First-principles data

| Formula | Symmetry | Case | Functional | Remark | Result | observed |
|---|---|---|---|---|---|---|
| RbCrSe2 | #166 | spins up-up-down-down | hybrid DFT (HSE06) | - | net spin moment 0.0 μB per atom | - |
| K5CuAs2 | #166 | - | MACE-MPA-0 (machine-learned potential) | without LO-TO splitting | highest phonon wavenumber at q = 0 (without LO–TO splitting) 251 1/cm | - |
| PdCu2Al3 | #123 | +1.6% biaxial strain in the (001) plane | r²SCAN-L | - | density of states within about 0.2 eV of the Fermi energy 0.263 states/eV per atom; E_strain 2.433 meV/atom; average in-plane normal stress (+ tensile, − compressive) 2.293 GPa | - |
| ordered Zr0.5Ti2.5GaO | #38 | on the lattice of Hf5ZrGa2O2 | TM | - | density of states within about 0.2 eV of the Fermi energy 0.695 states/eV per atom | - |
| ordered W0.5Mo0.5PSb | #8 | +2.4% biaxial strain in the (001) plane, other dimensions held | MACE-MPA-0 (machine-learned potential) | - | E_strain 18.42 meV/atom; average in-plane normal stress (+ tensile, − compressive) 6.515 GPa | - |
| Ne | #229 | - | HSE06+D3 | - | ρ 1.774 g/cm^3 | Ne (fcc, Fm-3m): density 1.51 g/cm³ |
| TiWCSi | #160 | - | MACE-MPA-0 (machine-learned potential) | - | cell volume per atom 13 A^3/atom | - |
| CdAg3 | Pm-3m | - | MACE-MPA-0 (machine-learned potential) | - | polycrystalline longitudinal sound velocity 3.267 km s⁻¹; polycrystalline transverse sound velocity 1.524 km s⁻¹; Debye temperature (elastic) 192.5 K | - |